According to DD-RSH-CAM, Mn at the Si position in HfSiO4 in I4_1/amd has a distance from the Mn atom to its nearest neighbour, O (charge +3) of 1.62 Å, a displacement of the Mn atom from the lattice site (charge +3) of 0.16 Å, a distance from the Mn atom to its nearest neighbour, O (charge +1) of 1.65 Å, a displacement of the Mn atom from the lattice site (charge +1) of 0.00 Å, a distance from the Mn atom to its nearest neighbour, O (charge 0) of 1.72 Å and a displacement of the Mn atom from the lattice site (charge 0) of 0.00 Å.

According to r²SCAN, a Mn interstitial defect in cubic SrTiO3 (remark: this charge state isn't settled) has a distance from the Mn atom to its nearest neighbour, O (charge +7) of 1.69 Å and a distance from the Mn atom to its nearest neighbour, O (charge +5) of 1.77 Å.